Computed values

| compound | space group | method | remark | electron band mass [m_0] |
|---|---|---|---|---|
| cubic H8As2ClF | F-43m | r2SCAN | doubtful | 0.40 |
| perovskite KYbF3 | - | PBEsol | - | 0.52 |